{"formula": "periodic stack of TiO2 and SnO2 (100) layers sharing one rutile lattice", "case": "cation planes per layer: 3/3, stress: 0, space group: P2, axes: ideal rutile", "xc": "LDA", "remark": "the same calculation in r2SCAN+rVV10 missed its lab check; the cell is polar, so this may be a frozen ferroelectric's response; undoped rutile TiO2 comes out much too soft", "soft-mode frequency along the a axis [1/cm]": 239, "frequency of the soft mode polarized along b [1/cm]": 208, "wavenumber of the soft transverse optical phonon polarised along c [1/cm]": 89, "soft-mode fraction of the ionic dielectric constant along a": 0.56, "proportion of the ionic dielectric response along b arising from the soft phonon": 0.75, "proportion of the ionic dielectric response along c arising from the soft phonon": 0.16}
{"formula": "TiO2 in its rutile form", "case": "(101) film coherently strained to WO2, space group P1, axes of the ideal rutile cell", "xc": "PBEsol", "remark": "the same calculation in r2SCAN+rVV10 missed its lab check; r2SCAN+rVV10 missed a lab check of how strain shifts anatase's soft mode; undoped rutile TiO2 comes out much too soft", "soft-mode frequency along the a axis [1/cm]": 117, "frequency of the soft mode polarized along b [1/cm]": 119, "wavenumber of the soft transverse optical phonon polarised along c [1/cm]": 151, "soft-mode fraction of the ionic dielectric constant along a": 0.59, "proportion of the ionic dielectric response along b arising from the soft phonon": 0.53, "proportion of the ionic dielectric response along c arising from the soft phonon": 0.19}
{"formula": "perovskite SrTiO3 with 1 Zr for Ti in 4 formula units", "case": "(001) film at 0% biaxial strain, space group P1, pseudocubic axes a ≤ b", "xc": "PBEsol", "remark": "the same calculation in r2SCAN+rVV10 missed its lab check; for one orientation of the dopants; the cell is polar, so this may be a frozen ferroelectric's response; r2SCAN+rVV10 missed a lab check of how strain shifts anatase's soft mode; omits the quantum motion that keeps real SrTiO3 non-polar", "soft-mode frequency along the a axis [1/cm]": 90, "frequency of the soft mode polarized along b [1/cm]": 94, "wavenumber of the soft transverse optical phonon polarised along c [1/cm]": 151, "soft-mode fraction of the ionic dielectric constant along a": 0.12, "proportion of the ionic dielectric response along b arising from the soft phonon": 0.13, "proportion of the ionic dielectric response along c arising from the soft phonon": 0.12}
{"formula": "rutile TiO2 with 1 Sr for Ti and 2 F for O in 8 formula units", "case": "lowest arrangement found, stress-free, space group Imm2, the ideal rutile cell's axes a ≤ b", "xc": "r²SCAN+rVV10", "remark": "this method missed its lab check; undoped rutile TiO2 comes out much too soft", "soft-mode frequency along the a axis [1/cm]": 220, "frequency of the soft mode polarized along b [1/cm]": 220, "wavenumber of the soft transverse optical phonon polarised along c [1/cm]": 231, "soft-mode fraction of the ionic dielectric constant along a": 0.49, "proportion of the ionic dielectric response along b arising from the soft phonon": 0.49, "proportion of the ionic dielectric response along c arising from the soft phonon": 0.35}
{"formula": "TiO2 in its rutile form", "case": "(100) film at 0% biaxial strain, space group P42/mnm, the ideal rutile cell's axes", "xc": "LDA", "remark": "the same calculation in r2SCAN+rVV10 missed its lab check; r2SCAN+rVV10 missed a lab check of how strain shifts anatase's soft mode; undoped rutile TiO2 comes out much too soft", "soft-mode frequency along the a axis [1/cm]": 130, "frequency of the soft mode polarized along b [1/cm]": 129, "wavenumber of the soft transverse optical phonon polarised along c [1/cm]": 123, "soft-mode fraction of the ionic dielectric constant along a": 0.97, "proportion of the ionic dielectric response along b arising from the soft phonon": 0.97, "proportion of the ionic dielectric response along c arising from the soft phonon": 1}
{"formula": "periodic stack of TiO2 and SiO2 (110) layers sharing one rutile lattice", "case": "1 and 1 cation planes in turn, stress-free, space group Pmm2, the ideal rutile cell's axes a ≤ b", "xc": "LDA", "remark": "the same calculation in r2SCAN+rVV10 missed its lab check; the cell is polar, so this may be a frozen ferroelectric's response; undoped rutile TiO2 comes out much too soft", "soft-mode frequency along the a axis [1/cm]": 243, "frequency of the soft mode polarized along b [1/cm]": 243, "wavenumber of the soft transverse optical phonon polarised along c [1/cm]": 130, "soft-mode fraction of the ionic dielectric constant along a": 0.44, "proportion of the ionic dielectric response along b arising from the soft phonon": 0.44, "proportion of the ionic dielectric response along c arising from the soft phonon": 0.22}
{"formula": "(111)-oriented SrTiO3/CaTiO3 perovskite superlattice", "case": "2/2 cation-layer stacking, stress-free, P-1 symmetry, apc ≤ bpc ≤ cpc", "xc": "LDA", "remark": "the same calculation in r2SCAN+rVV10 missed its lab check; functionals disagree on whether it's polar; omits the quantum motion that keeps real SrTiO3 non-polar", "soft-mode frequency along the a axis [1/cm]": 89, "frequency of the soft mode polarized along b [1/cm]": 84, "wavenumber of the soft transverse optical phonon polarised along c [1/cm]": 84, "soft-mode fraction of the ionic dielectric constant along a": 0.12, "proportion of the ionic dielectric response along b arising from the soft phonon": 0.30, "proportion of the ionic dielectric response along c arising from the soft phonon": 0.72}
{"formula": "titanium-deficient F-doped rutile TiO2 (4 O-site F and 1 Ti vacancy in 8 f.u.)", "case": "lowest-energy configuration found, zero stress, space group C2/m, axes of the ideal rutile cell with a ≤ b", "xc": "r²SCAN+rVV10", "remark": "this method missed its lab check; undoped rutile TiO2 comes out much too soft", "soft-mode frequency along the a axis [1/cm]": 71, "frequency of the soft mode polarized along b [1/cm]": 71, "wavenumber of the soft transverse optical phonon polarised along c [1/cm]": 71, "soft-mode fraction of the ionic dielectric constant along a": 0.38, "proportion of the ionic dielectric response along b arising from the soft phonon": 0.38, "proportion of the ionic dielectric response along c arising from the soft phonon": 0.21}